Calculated properties

The reaction O-H* + Mn(EtCp)2 → O-Mn(EtCp)* + EtCpH (Mn(EtCp)2 = bis(ethylcyclopentadienyl)manganese) on methyl-functionalized amorphous SiO2 (model of SiOCH) with 2.8 Si-CH3/nm² and 1.4 OH/nm² (1.45 nm² cell) was studied in r2SCAN+rVV10 (remark: one patch of a glass that a learned potential made; the slab may have a lower form), where its newly formed Mn-O bond length in the product equals 1.86 Å.